Computed values

Crystal & Space group & Case & Method & Remark & Surface energy [J/m²] \\
\hline
As2 Cd1 O6(11$\bar{2}$0) surface & P$\bar{3}$1m, #162 & 4.9 Å slab & SevenNet-l3i5+D3(BJ) (machine-learned potential) & - & 0.97 \\
O4 Ta1 Y1(100) surface & I$\bar{4}$m2, #119 & 4.0 Å slab & GGA-PBEsol & doubtful: it includes the strain energy of another functional's geometry & 0.64 \\
Ag1 In1 Na1 Y1(110) surface & P4mm, #99 & 7.7 Å slab & DFT-LDA & doubtful: it includes the strain energy of another functional's geometry & 0.90 \\
Ba2 Cu1 O3(001) surface & Immm, #71 & 19.4 Å slab & GGA-PBE & - & 0.46 \\
Hg1 Te6 Zn5(010) surface & Cm, #8 & 19.5 Å slab & r²SCAN & - & 0.31 \\
MgCdZn2O4 & P3m1 & (11-20) surface, 8.3 Å film & DFT-LDA & doubtful: it includes the strain energy of another functional's geometry & 1.28 \\
MoSi2-type AlAu$_{2}$(001) surface & I4/mmm, #139 & 13.1 Å slab & GGA-PBEsol & - & 1.44 \\
Pb2SSe & R-3m & (11-20) surface, 6.4 Å film & GGA-PBE & doubtful: it includes the strain energy of another functional's geometry & 0.51 \\
hexagonal Pd$_{2}$Ge(10$\bar{1}$0) surface & P$\bar{6}$2m, #189 & 17.4 Å slab & GGA-PBEsol & - & 1.56 \\
Ag1 Cl2 Li1(11$\bar{2}$0) surface & R3m, #160 & 6.0 Å slab & DFT-LDA & doubtful: it includes the strain energy of another functional's geometry & 0.22 \\
S2 Se1 Zn3(010) surface & Cc, #9 & 17.2 Å slab & DFT-LDA & - & 0.59 \\
ScTaGa2As2 & F222 & (110) surface, 4.4 Å film & GGA-PBEsol & - & 0.96 \\